Relaxed structures from a DFT study of Nb at the coincidence interface of Cu(111) with N-terminated TiN(111)

They can include metastable forms and reference structures, such as a clean host or a free molecule. Learned potentials proposed many of the starting structures, and made any amorphous part.

A slab (Cu83N36NbTi27, net moment 0.5 μB), relaxed in r2SCAN with the first 30 atoms held:
147
Lattice="7.5849 4.3791 0 -7.5849 4.3791 0 0 0 34.14" pbc="T T F"
Ti -0.851 1.46 12.562
Ti -3.37 2.925 12.562
Ti 1.687 2.925 12.562
Ti -5.908 4.39 12.562
Ti -0.851 4.39 12.562
Ti 4.206 4.39 12.562
Ti -3.38 5.839 12.562
Ti 1.677 5.839 12.562
Ti -0.842 7.304 12.562
N -5.062 2.925 13.506
N -0.005 2.925 13.506
N 5.052 2.925 13.506
N -0.005 0.006 13.638
N -2.534 1.465 13.649
N 2.523 1.465 13.649
N -2.534 4.385 13.638
N 2.523 4.385 13.638
N -0.005 5.844 13.649
Cu -1.256 0.756 15.253
Cu -2.558 2.927 15.253
Cu 2.499 2.927 15.253
Cu -6.316 5.093 15.253
Cu -3.784 5.134 15.253
Cu -1.259 5.093 15.253
Cu 1.273 5.135 15.253
Cu 3.798 5.093 15.253
Cu -0.029 7.306 15.253
Cu -5.062 2.925 15.401
Cu -0.005 2.925 15.401
Cu 5.052 2.925 15.401
Nb 1.682 2.925 5.365
N 2.483 1.536 6.351
N 0.077 2.925 6.351
N 2.483 4.314 6.351
N 0.016 0.04 6.521
N -2.539 1.475 6.474
N -5.049 2.925 6.475
N 5.012 2.925 6.521
N -2.539 4.375 6.474
N 0.016 5.81 6.521
Ti -1.71 2.925 7.341
Ti -4.208 4.367 7.344
Ti 5.892 4.39 7.321
Ti -1.693 5.839 7.321
Ti 3.377 5.862 7.344
Ti 0.844 7.304 7.321
Ti 0.79 1.381 7.571
Ti 3.464 2.925 7.572
Ti 0.79 4.469 7.571
N -3.374 2.925 8.749
N -0.857 1.476 8.785
N 1.682 2.925 8.829
N -5.89 4.383 8.786
N -0.857 4.374 8.785
N 4.204 4.4 8.785
N -3.381 5.829 8.785
N 1.695 5.846 8.786
N -0.847 7.304 8.82
Ti 2.516 1.479 10.047
Ti 0.012 2.925 10.045
Ti 5.06 2.924 10.012
Ti -2.519 4.409 9.971
Ti 2.515 4.371 10.047
Ti 7.576 4.376 10.012
Ti 5.066 5.82 9.97
Ti -0.008 5.852 10.012
Ti 2.496 7.304 9.973
N 0.834 1.46 11.247
N -1.698 2.924 11.225
N 3.372 2.924 11.247
N -4.214 4.377 11.225
N 0.834 4.39 11.247
N 5.892 4.39 11.248
N -1.693 5.838 11.248
N 3.372 5.851 11.225
N 0.844 7.304 11.248
Cu -2.534 4.38 17.306
Cu 2.521 4.38 17.307
Cu 7.578 4.38 17.307
Cu -1.283 2.19 17.352
Cu 1.264 2.181 17.353
Cu 3.774 2.192 17.353
Cu -5.056 4.392 17.353
Cu 0.001 4.391 17.354
Cu 5.057 4.391 17.354
Cu -1.264 6.559 17.352
Cu 1.245 6.571 17.352
Cu 3.791 6.56 17.352
Cu -0.009 1.452 19.407
Cu 2.521 1.458 19.425
Cu -1.274 3.649 19.407
Cu 1.262 3.648 19.41
Cu 3.781 3.65 19.41
Cu 6.317 3.647 19.407
Cu -3.795 3.65 19.407
Cu -2.537 5.832 19.408
Cu -0.006 5.837 19.422
Cu 2.52 5.831 19.408
Cu 5.047 5.837 19.422
Cu 1.253 8.03 19.407
Cu 1.255 0.727 21.48
Cu -2.535 2.915 21.476
Cu -0.005 2.913 21.472
Cu 2.522 2.915 21.486
Cu -3.797 5.105 21.481
Cu -1.269 5.102 21.475
Cu 1.26 5.104 21.481
Cu 3.783 5.104 21.481
Cu 6.312 5.102 21.475
Cu -2.536 7.293 21.472
Cu -0.007 7.295 21.476
Cu 2.522 7.297 21.466
Cu -1.27 2.179 23.536
Cu -5.063 4.38 23.541
Cu -2.531 4.374 23.539
Cu 0.001 4.368 23.541
Cu 5.044 4.368 23.541
Cu 7.575 4.373 23.538
Cu -1.27 6.558 23.537
Cu 1.262 6.565 23.537
Cu 3.783 6.565 23.537
Cu 1.26 2.184 23.551
Cu 2.522 4.37 23.553
Cu -3.799 6.563 23.552
Cu 0.003 1.456 25.598
Cu 2.523 1.476 25.637
Cu -3.801 3.643 25.588
Cu -1.266 3.641 25.588
Cu 1.279 3.629 25.638
Cu 3.767 3.629 25.636
Cu -2.543 5.835 25.599
Cu -0.006 5.828 25.587
Cu 2.522 5.821 25.598
Cu 5.051 5.828 25.586
Cu -1.273 8.021 25.587
Cu 1.26 8.023 25.588
Cu -2.536 2.909 27.642
Cu -0.031 2.907 27.608
Cu -6.342 5.078 27.608
Cu -3.787 5.078 27.61
Cu -1.27 5.097 27.637
Cu 1.246 5.12 27.61
Cu 3.795 5.12 27.607
Cu 6.31 5.097 27.634
Cu -2.512 7.286 27.608
Cu -0.008 7.288 27.642
Cu 2.521 7.291 27.637
